We ran r2SCAN+rVV10 with HSE06 band edges on Co on Sm's site in CsSmSiS4 in P212121 (in the growth that favours it most) and found that its defect formation energy at mid-gap is 1.25 eV.